Computed values

DFT (r2SCAN) gives cubic Cr4InMnS8 (F-43m) a C11 of 115 GPa, a C12 of 67.1 GPa and a C44 of 43.2 GPa.

DFT (r2SCAN) gives cubic ZnPd2Ti (Fm-3m) a C11 of 182 GPa, a C12 of 162 GPa and a C44 of 75.4 GPa.

DFT (r2SCAN) predicts that La4Pd3Ge (Pmm2) has a C11 of 98.7 GPa, a C12 of 58.4 GPa, a C13 of 54.3 GPa, a C22 of 87.5 GPa, a C23 of 60.9 GPa and a C33 of 83.2 GPa.

DFT (r2SCAN) gives orthorhombic FeCrB3 (Cmcm) a C44 of 228 GPa, a C55 of 190 GPa and a C66 of 174 GPa.

DFT (r2SCAN) gives cubic ZnCuPdRh (F-43m) a C11 of 210 GPa, a C12 of 173 GPa and a C44 of 108 GPa.

DFT (r2SCAN) gives La3CuAu2 (Cmmm) a C44 of 20.2 GPa, a C55 of 21.1 GPa and a C66 of 20.3 GPa.

DFT (r2SCAN) predicts that alpha-lithium uranyl phosphate has a C24 of -21.2 GPa, a C25 of 3.5 GPa, a C26 of 4.1 GPa, a C34 of -20.7 GPa, a C35 of 12.8 GPa and a C36 of 3.7 GPa.

DFT (r2SCAN) predicts that rhombohedral KPO2NH (R-3) has a C11 of 62.0 GPa, a C12 of 21.8 GPa, a C13 of 21.3 GPa, a C33 of 68.0 GPa, a C44 of 17.8 GPa and a C14 of 1.6 GPa.

r2SCAN+rVV10 gives triclinic C30H22Co2N4O10 (P-1) a C44 of 22.7 GPa, a C55 of 38.0 GPa, a C66 of 12.5 GPa, a C14 of -8.7 GPa, a C15 of 17.1 GPa and a C16 of -12.7 GPa.

DFT (r2SCAN) predicts that cubic Al2Y6CN (Fm-3m) has a C11 of 190 GPa, a C12 of 38.2 GPa and a C44 of 68.6 GPa.

DFT (r2SCAN) gives triclinic TbNaP2S6 (P-1) a C45 of -0.3 GPa, a C46 of 0.2 GPa and a C56 of -3.0 GPa.

DFT (r2SCAN) predicts that triclinic Ru4O3F9 (P1) has a C45 of -5.4 GPa, a C46 of 5.7 GPa and a C56 of -39.5 GPa.

DFT (r2SCAN) predicts that orthorhombic SrHAsO4·H2O (Pbca) has a C44 of 33.0 GPa, a C55 of 16.2 GPa and a C66 of 28.2 GPa.

r2SCAN+rVV10 predicts that monoclinic Ge2SbTe4 (C2/m) has a C44 of 17.5 GPa, a C55 of 22.6 GPa, a C66 of 19.2 GPa, a C15 of 0.8 GPa, a C25 of -0.2 GPa and a C35 of 10.2 GPa.

r2SCAN+rVV10 gives Ba2GeSe2S2 (P21/m) a C46 of -1.9 GPa.

r2SCAN+rVV10 predicts that C12H12Dy2N2O16 (P-1) has a C45 of -4.5 GPa, a C46 of -17.6 GPa and a C56 of -2.1 GPa.

DFT (r2SCAN) gives tetragonal ordered RhIn0.75Ga0.25 (P4/mmm) a C11 of 282 GPa, a C12 of 102 GPa, a C13 of 155 GPa, a C33 of 226 GPa, a C44 of 85.2 GPa and a C66 of 75.3 GPa.

DFT (r2SCAN) predicts that triclinic CdC7H2O6·3H2O (P1) has a C11 of 56.9 GPa, a C12 of 29.1 GPa, a C13 of 30.2 GPa, a C22 of 37.5 GPa, a C23 of 29.4 GPa and a C33 of 80.2 GPa.

DFT (r2SCAN) predicts that monoclinic Ag2PF6 (C2/c) has a C11 of 85.3 GPa, a C12 of 45.4 GPa, a C13 of 19.6 GPa, a C22 of 79.8 GPa, a C23 of 12.7 GPa and a C33 of 55.5 GPa.

r2SCAN+rVV10 gives triclinic C15H11NO (P-1) a C44 of 5.1 GPa, a C55 of 4.0 GPa, a C66 of 4.5 GPa, a C14 of 0.0 GPa, a C15 of 0.4 GPa and a C16 of 0.4 GPa.

DFT (r2SCAN) predicts that YScMgRu (P4mm) has a C11 of 159 GPa, a C12 of 32.4 GPa, a C13 of 47.0 GPa, a C33 of 65.3 GPa, a C44 of 41.3 GPa and a C66 of 19.1 GPa.

DFT (r2SCAN) gives orthorhombic AlRu3Sc2 (Cmmm) a C11 of 254 GPa, a C12 of 134 GPa, a C13 of 121 GPa, a C22 of 250 GPa, a C23 of 125 GPa and a C33 of 252 GPa.

r2SCAN+U gives monoclinic FeNiBaF7 (Cc) a C11 of 129 GPa, a C12 of 39.3 GPa, a C13 of 42.5 GPa, a C22 of 105 GPa, a C23 of 54.2 GPa and a C33 of 87.9 GPa.

r2SCAN+rVV10 gives orthorhombic PbTe2 (Pnnm) (remark: elastically unstable) a C44 of -2.6 GPa, a C55 of 2.0 GPa and a C66 of 9.2 GPa.